Calculated properties

the aqueous cleavage of the Si-H bond of Si(OSiH3)2(SiH3)-H (a cluster model of silicon's native oxide) by HF with H3O⁺, 3 further explicit waters, etchant at 1 mol/L, its parts already together, associative path / ωB97M-V/SMD//B3LYP-D4 (remark: this method missed its lab check) / electronic energy of the reactant complex relative to the separated reactants: -28.7 kJ/mol / electronic energy of the first transition state relative to the separated reactants (Si-F forms and 2 H transfers): -6.1 kJ/mol / electronic energy of the intermediate relative to the separated reactants (adduct): -17.0 kJ/mol / electronic energy of the second transition state relative to the separated reactants (Si-H breaks and H transfer): 15.6 kJ/mol / electronic energy of the product complex relative to the separated reactants: -126.5 kJ/mol